Simulation summary

ScTiRuIn [P4mm]
functional: DFT (PBEsol)
enthalpy of formation: -0.5 eV/atom

Sc5Rh4Cu [P4/mmm, No. 123]
functional: DFT-LDA
calculated energy band gap: 0.0 eV

SrS3 [Aea2, No. 41], (001) biaxial strain, ε_∥ = +2.4%, ε_⊥ = 0
functional: B3LYP
calculated minimum direct band gap: 2.627 eV

Zn3Hg3S4Te2 [P3m1]
functional: MACE-MPA-0 (machine-learned potential)
cell volume per atom: 27 Å³/atom

FeSn [P6/mmm, No. 191]
functional: DFT (PBEsol)
D_calc: 8.463 g/cm3
average nearest-neighbor distance: 2.621 angstrom
cell length a: 5.209 angstrom
c: 4.372 angstrom
average Sn-site bond length (6 nearest neighbors): 2.637 angstrom
experiment: a = 5.307, c = 4.445 Å (B35)

HfGeSi2O8 [P3, No. 143], biaxially strained by -0.8% in the (0001) plane
functional: r2SCAN meta-GGA
strain component in the direction normal to (0001): 0.234 %

CsFe2P2 [I4/mmm, No. 139], in the CsFe2As2 lattice
functional: DFT (PBEsol)
bulk modulus K: 30 GPa

RuCoCuAl [P4mm]
functional: DFT (PBEsol)
DOS near E_F (about ±0.2 eV): 1.169 states/eV per atom
mean carrier speed at the Fermi energy: 2.595 10⁵ m/s
spin polarization near the Fermi level: -38.50 %
G_Hill: 83.59 GPa
VRH-averaged elastic modulus E: 220.5 GPa
stiffness matrix element C11: 238.6 GPa

TlInF6 [R-3, No. 148], in the BiInF6 lattice
functional: PET-MAD-S 1.6 (machine-learned potential)
bulk modulus K: 16 GPa

BaV3O8 [C2/m], +1% biaxial strain in the (001) plane
functional: BEEF-vdW
magnetic moment: 0.1 μB per atom

BiInOS2 [P4/nmm, No. 129]
functional: LDA (VWN)
calculated minimum direct band gap: 1.290 eV

pyrite-type SnO2
functional: RPA@r2SCAN
enthalpy of formation: -1.8 eV/atom
experiment: SnO2 (tetragonal, P42/mnm): formation enthalpy = -580.7 kJ/mol (298 K)

NbSn [I4/mmm, No. 139]
functional: PET-OMat-S (machine-learned potential)
cell volume per atom: 23 Å³/atom

MgHgZnCdS4 [Cm]
functional: HSE06 hybrid DFT
average electron effective mass: 0.18 m_0

PbSnS2 [Amm2, No. 38], biaxially strained by +0.5% in the (001) plane
functional: rSCAN
calculated energy band gap: 0.9 eV
experiment: unstrained PbSnS2 (Pnma): optical gap = 1.05 eV

BaSiO3 [P212121]
functional: DFT (PBEsol)
harmonic mean of the directional hole effective masses: 4.424 m_0